the gas-phase reaction Ru(dmpd)2 + SiH(NH2)3 → RuH(dmpd) + Si(NH2)3(CH(C(CH2)(CH3))2), second reactant: a molecular model of a hydride on nitride; surface modeled: silicon nitride; dmpd: 2,4-dimethylpentadienyl; PBE0-D3(BJ)//ωB97X-D3(BJ) (remark: not checked against measurements; the saddle lies below the separated products; another of the model's groups binds in the highest saddle, which may lie too low); enthalpy barrier at 298 K with respect to the free reactants on the singlet potential energy surface: 155.1 kJ/mol
(101) face of alpha-cristobalite SiO2 carrying 4.9 hydroxyls per square nanometre as single silanols, Cl atom (bonded to Ga; one of 5 alike) of intact adsorbed Ga2Cl6, surface coverage 0.61 nm⁻²; HSE06 ΔSCF on r2SCAN+rVV10 geometries (remark: its lab check passed, but had no case like this; partly dissociated, with a bond stretched by over 18%); Cl 2p3/2 binding energy (referenced to the vacuum level of the adsorbate-free surface, calibrated to one measured line): 205.30 eV